orthorhombic Ir2FeCr (Pmm2) was studied in BEEF-vdW, where its electronic DOS in a window of about ±0.4 eV centered on the Fermi energy equals 0.989 states/eV per atom.
tetragonal GaCr2 (I4/mmm) was studied in PBEsol, where its electronic DOS in a window of about ±0.4 eV centered on the Fermi energy equals 0.789 states/eV per atom, its G_H equals 105.8 GPa, its elastic tensor component C11 equals 355.9 GPa, its elastic tensor component C12 equals 149.4 GPa, its elastic tensor component C13 equals 146.8 GPa and its elastic tensor component C33 equals 303.2 GPa.
Within HSE06, trigonal NbHfSe2Te2 (P3m1) is found to have an electronic DOS in a window of about ±0.4 eV centered on the Fermi energy of 0.366 states/eV per atom.
Sb3S2 (R-3m) was studied in SCAN, where its electronic DOS in a window of about ±0.4 eV centered on the Fermi energy equals 0.513 states/eV per atom.
Within PBEsol, MoSi2-type AlAu2 is found to have an electronic DOS in a window of about ±0.4 eV centered on the Fermi energy of 0.238 states/eV per atom.
tetragonal Ru2LaAsSi (I4mm) was studied in vdW-DF3-opt1, where its electronic DOS in a window of about ±0.4 eV centered on the Fermi energy equals 0.444 states/eV per atom.
Within MS-B86bl, OsN2 (Pnnm) is found to have an electronic DOS in a window of about ±0.4 eV centered on the Fermi energy of 0.334 states/eV per atom.
orthorhombic SnCu4GeS2Te4 (Pmn2_1) ((2+2) SL) was studied in LDA, where its electronic DOS in a window of about ±0.4 eV centered on the Fermi energy equals 0.309 states/eV per atom.
Within PBEsol, orthorhombic GaPd2Sr2 (Fdd2) is found to have an electronic DOS in a window of about ±0.4 eV centered on the Fermi energy of 0.486 states/eV per atom.
Within PBEsol, rock salt MnO (Fm-3m) (remark: not the ground state) is found to have an electronic DOS in a window of about ±0.4 eV centered on the Fermi energy of 0.507 states/eV per atom, a spin polarization near the Fermi level of 23.98 % and a largest single-site spin moment (m_max) of 4.119 Bohr magnetons. When MnO (Fm-3m) is measured, the ordered moment is 4.58 μB (for Mn).
Within WC, tetragonal NiPtPdTa (P4/nmm) ((1+1) SL) is found to have an electronic DOS in a window of about ±0.4 eV centered on the Fermi energy of 0.480 states/eV per atom.
Within WC, Mg2TaPt3 (P4/mmm) is found to have an electronic DOS in a window of about ±0.4 eV centered on the Fermi energy of 0.416 states/eV per atom.
Within AM05, tetragonal ZnFeZr2 (P4/mmm) is found to have an electronic DOS in a window of about ±0.4 eV centered on the Fermi energy of 0.761 states/eV per atom, a spin polarization near the Fermi level of 14.32 % and a largest single-site spin moment (m_max) of 0.736 Bohr magnetons.
orthorhombic CdPt5 (Cmmm) was studied in MS-PBEl, where its electronic DOS in a window of about ±0.4 eV centered on the Fermi energy equals 0.879 states/eV per atom.
Within PBEsol, tetragonal RhCaO (P4_2/mmc) is found to have an electronic DOS in a window of about ±0.4 eV centered on the Fermi energy of 0.666 states/eV per atom.
Within r²SCAN, rhombohedral InSmTe2 (R-3m) is found to have an electronic DOS in a window of about ±0.4 eV centered on the Fermi energy of 0.889 states/eV per atom, a spin polarization near the Fermi level of 52.34 % and a largest single-site spin moment (m_max) of 5.264 Bohr magnetons.
NiZn3 (I4/mmm) was studied in vdW-DF3-opt2, where its electronic DOS in a window of about ±0.4 eV centered on the Fermi energy equals 0.299 states/eV per atom.
Within mBEEF, orthorhombic In4Ir (Fmmm) is found to have an electronic DOS in a window of about ±0.4 eV centered on the Fermi energy of 0.562 states/eV per atom.
cubic NiGe2 (Fm-3m) was studied in r²SCAN, where its electronic DOS in a window of about ±0.4 eV centered on the Fermi energy equals 0.346 states/eV per atom, its G_H equals 36.05 GPa, its Hill-averaged Young's modulus equals 98.50 GPa, its elastic tensor component C11 equals 166.1 GPa, its elastic tensor component C12 equals 100.9 GPa and its elastic tensor component C44 equals 38.56 GPa.
tetragonal Pt8CeLa (P4/mmm) ((1+1) SL) was studied in LDA, where its electronic DOS in a window of about ±0.4 eV centered on the Fermi energy equals 1.427 states/eV per atom.
rhombohedral WNbB4 (R3m) ((1+1) SL) was studied in WC, where its electronic DOS in a window of about ±0.4 eV centered on the Fermi energy equals 0.244 states/eV per atom.
Within r2SCAN+rVV10, rhombohedral MoNbS4 (R3m) ((1+1) SL) is found to have an electronic DOS in a window of about ±0.4 eV centered on the Fermi energy of 0.367 states/eV per atom.
Within PBEsol, MoCo3Ni4 (I4/mmm) is found to have an electronic DOS in a window of about ±0.4 eV centered on the Fermi energy of 1.193 states/eV per atom, a spin polarization near the Fermi level of -33.82 % and a largest single-site spin moment (m_max) of 1.673 Bohr magnetons.
Within r²SCAN, monoclinic Rh3RuZr2Hf2 (Cm) ((2+2) SL) is found to have an electronic DOS in a window of about ±0.4 eV centered on the Fermi energy of 0.433 states/eV per atom.